Simulation summary

At the r2SCAN+rVV10 with independent particles and HSE06's gap, where absorption reaches 1 per μm level, Cs2AgScCl6 in Fm-3m shows a photon energy at which the absorption coefficient reaches 1 μm⁻¹ of 4.91 eV.